Simulation summary

GaP (gallium(III) phosphide), Cr interstitial | DFT-HSE06 | nearest-neighbour Cr–P distance, charge state +2 2.37 Å | nearest-neighbour Cr–P distance, charge state +1 2.42 Å | nearest-neighbour Cr–P distance, charge state 0 2.34 Å